Simulation summary

At the r2SCAN meta-GGA level, Ge₇C in No. 38 shows a lowest zone-center optical phonon frequency (negative if imaginary) of 61.70 cm^-1. At the GGA-PBEsol level, delafossite InCuO₂ in No. 166 shows a lowest zone-center optical phonon frequency (negative if imaginary) of 125.2 cm^-1. According to PET-OMat-S (machine-learned potential), Al₂CoY in No. 63 has a lowest zone-center optical phonon frequency (negative if imaginary) of 113.9 cm^-1. According to PET-MAD-S 1.6+D3(BJ) (machine-learned potential), ordered Mg₀.₄Cd₀.₆S₀.₆Se₀.₄ in No. 160 has a lowest zone-center optical phonon frequency (negative if imaginary) of 26.99 cm^-1. According to GGA-PBEsol, V₂Ti₂CN₃ in No. 44 has a lowest zone-center optical phonon frequency (negative if imaginary) of 200.0 cm^-1. According to GGA-PBEsol, InCdRhIr in No. 216 has a lowest zone-center optical phonon frequency (negative if imaginary) of 132.8 cm^-1. According to HSE06 hybrid DFT, Mo2Zn in P-3m1 has a lowest zone-center optical phonon frequency (negative if imaginary) of 128.8 cm^-1. At the DFT-LDA level, SnPb₂STeSe in No. 44 shows a lowest zone-center optical phonon frequency (negative if imaginary) of -50.99 cm^-1. At the B3LYP level, CaMnS2O8 in C2/m (on the lattice of CaCoS2O8) shows a lowest zone-center optical phonon frequency (negative if imaginary) of 13.55 cm^-1. At the r2SCAN meta-GGA level, PdRb₂OSe in No. 44 shows a lowest zone-center optical phonon frequency (negative if imaginary) of 50.54 cm^-1. At the GGA-PBEsol level, Cu₂CsF₃ in No. 71 shows a lowest zone-center optical phonon frequency (negative if imaginary) of -50.21 cm^-1. According to GGA-PBEsol, baddeleyite-type NbNO in P21/c has a lowest zone-center optical phonon frequency (negative if imaginary) of 154.9 cm^-1, a relative permittivity εr (electronic contribution, averaged over directions) of 10.67 and a static refractive index n(0) averaged over directions of 3.266. According to GGA-PBEsol, Sr2Li2HfSe5 in C2/m (-1.5% biaxial strain in the (001) plane, other dimensions held) has a lowest zone-center optical phonon frequency (negative if imaginary) of 43.19 cm^-1. At the GGA-PBEsol level, SnGeSi6 in P-42m shows a lowest zone-center optical phonon frequency (negative if imaginary) of 76.92 cm^-1. At the GGA-PBEsol level, Ti₂CSb in No. 194 shows a lowest zone-center optical phonon frequency (negative if imaginary) of 80.28 cm^-1. According to r2SCAN meta-GGA, Rh₃HfB in No. 221 has a lowest zone-center optical phonon frequency (negative if imaginary) of 102.8 cm^-1. At the PET-MAD-S 1.6+D3(BJ) (machine-learned potential) level, ordered CrS₁.₅Se₀.₅ in No. 156 (at 8 gigapascals) shows a lowest zone-center optical phonon frequency (negative if imaginary) of 64.98 cm^-1. At the GGA-PBEsol level, Zr₃SiSe in No. 63 (biaxial ε∥ = +2.4%, (001) plane) shows a lowest zone-center optical phonon frequency (negative if imaginary) of 72.86 cm^-1. According to vdW-DF-C09, NaCl-type InP (biaxial ε∥ = +0.5%, (110) plane) has a lowest zone-center optical phonon frequency (negative if imaginary) of 161.5 cm^-1. At the r2SCAN meta-GGA level, Bi₂SrBaO₂Te₃ in No. 8 shows a lowest zone-center optical phonon frequency (negative if imaginary) of 42.78 cm^-1. At the MACE-MPA-0 (machine-learned potential) level, PtSrGe₂ in No. 166 shows a lowest zone-center optical phonon frequency (negative if imaginary) of 77.18 cm^-1. At the vdW-DF2 level, PbPt₃ in No. 221 (in the unit cell of Pt₃Al) shows a lowest zone-center optical phonon frequency (negative if imaginary) of 103.6 cm^-1. According to GGA-PBEsol, Al₂CuPt₃ in No. 156 (in the unit cell of Ag₃CuAl₂) has a lowest zone-center optical phonon frequency (negative if imaginary) of 17.89 cm^-1. At the DFT-LDA level, Mo₄Se₃ in No. 166 shows a lowest zone-center optical phonon frequency (negative if imaginary) of -32.07 cm^-1.